{"formula": "ordered Ga0.25Al0.75N", "sg": "P-43m", "case": "+2% isotropic strain within the (001) plane", "xc": "DFT (PBE)", "remark": "without LO-TO splitting", "ω_max(Γ) [1/cm]": 683}
{"formula": "Na2SO", "sg": "P31m", "xc": "MACE-MPA-0 (machine-learned potential)", "remark": "without LO-TO splitting", "ω_max(Γ) [1/cm]": 671}
{"formula": "CoCl2", "case": "2D form", "xc": "DFT (PBE)", "remark": "without LO-TO splitting", "ω_max(Γ) [1/cm]": 243}
{"formula": "CsInHf2O6", "sg": "P4/mmm", "case": "at 3 GPa", "xc": "DFT (PBE)", "remark": "without LO-TO splitting", "ω_max(Γ) [1/cm]": 855}